Computed values

DD-r2SCAN gives a silicon vacancy defect in Si2N2O [Cmc21] (spin-polarized, total moment 0 μB at charge state 0 and 1 μB at charge state -1, not the lowest-energy structure but a metastable one at charge state 0) (remark: a lower electronic state was found; one charge is never the lowest (negative U); such values missed their lab check) a reorganisation energy λ for q = 0, starting at the q = -1 equilibrium geometry of 2.03 eV and a reorganisation energy λ for q = -1, starting at the q = 0 equilibrium geometry of 2.79 eV.
rev-vdW-DF2 gives the reaction CH2CHCCH* → CHCHCCH* + H* on Al-terminated θ-CuAl2(001) (remark: this method missed its lab check) an energy barrier for the surface reaction from the adsorbed initial state of 0.94 eV and an E_a,app (from the gas-phase reactant) of -1.71 eV.
r2SCAN+rVV10 predicts that an Sc_Al–Sc_Al complex at the 180° (11-20) DW in wurtzite-phase AlN (armchair-type inversion boundary, defect complex of charge 0 at fractional coordinates (0.333, 0.667, 0) and (-0.667, -0.333, 0) of the nonpolar parent phase, one per 107 Å² of wall, flat-wall motion imposed) (remark: not checked against measurements) has an overall barrier to wall passage through the defect, lower-barrier direction of 2.176 eV, an E_a for domain-wall motion past the defect (overall, hard direction) of 2.176 eV and a total barrier to moving the same area of domain wall with no defect present of 2.042 eV.
HSE06 on r2SCAN geometries predicts that an O atom (bonded to 2 Ga and 1 Zn; 3.83 Å from the defect) at interstitial H (charge -1; as H on metal; nearest metals Zn at 1.6 Å, Zn at 1.8 Å, Zn at 3.3 Å, Ga at 3.4 Å and Ga at 3.7 Å) in amorphous InGaZnO4 of low density (5.24 g/cm³) (remark: such values missed their lab check; a learned potential made the glass; usually not the lowest form at this charge) has a ¹⁷O quadrupole coupling C_Q (eQV_zz/h) of 4.64 MHz.